## CuZn(110) on a B-terminated VB2(0001) substrate
r2SCAN+rVV10 results
ideal work of separation: 3.11 J/m^2
work of adhesion (capped at twice the metal surface energy): 3.11 J/m^2
wetting angle: 22 degrees
interface distance d_int: 1.93 Å

## orthorhombic Pt2Ge3(100)/rhombohedral Tl2O(0001)
r2SCAN+rVV10 results
remark: this method failed a lab check: work of separation
ideal work of separation: 1.33 J/m^2

## La(001) on a TaB(111) substrate
r2SCAN+rVV10 results
ideal work of separation: 3.02 J/m^2
work of adhesion (capped at twice the metal surface energy): 1.68 J/m^2
wetting angle: 0 degrees
interface distance d_int: 2.29 Å

## cubic CaSe(100)/tetragonal Cu2ZnSiTe4(001)
r2SCAN+rVV10 results
ideal work of separation: 0.68 J/m^2
closest atomic contact across the interface: 2.41 Å
interface dipole Δ: -0.77 eV

## Au(111) on a corundum-type Ga2O3(11−20) substrate
r2SCAN+rVV10 results
remark: this method failed a lab check: a work of adhesion's change between two substrates
ideal work of separation: 0.72 J/m^2
work of adhesion (capped at twice the metal surface energy): 0.72 J/m^2
wetting angle: 115 degrees

## P63/mmc InGaO3(0001) on P-6m2 InSe(0001)
r2SCAN+rVV10 results
ideal work of separation: 0.29 J/m^2
closest atomic contact across the interface: 3.04 Å
interface dipole Δ: 0.61 eV

## orthorhombic NiSi(111)/hexagonal TaB2(10-12)
r2SCAN+rVV10 results
ideal work of separation: 4.11 J/m^2
closest atomic contact across the interface: 1.97 Å
Φ(NiSi) − Φ(TaB2): 0.38 eV

## hexagonal CdS(10-10)/orthorhombic TcP3(100)
r2SCAN+rVV10 results
ideal work of separation: 0.70 J/m^2
closest atomic contact across the interface: 2.13 Å
interface dipole Δ: -0.12 eV

## orthorhombic Pd3B(001)/SiC(110) [F-43m]
r2SCAN+rVV10 results
remark: this method failed a lab check: work of separation
ideal work of separation: 3.40 J/m^2

## cubic InSb(110)/orthorhombic LaInO3(100)
r2SCAN+rVV10 results
ideal work of separation: 0.64 J/m^2
closest atomic contact across the interface: 2.13 Å
interface dipole Δ: 0.58 eV

## I4/mmm Gd2BiO2(001) on R-3m KNdS2(10-14)
r2SCAN+rVV10 results
remark: this method failed a lab check: work of separation
ideal work of separation: 0.90 J/m^2

## hexagonal NbN(10-10)/tetragonal HfSiS(001)
r2SCAN+rVV10 results
ideal work of separation: 0.43 J/m^2
closest atomic contact across the interface: 3.06 Å
Φ(NbN) − Φ(HfSiS): 0.82 eV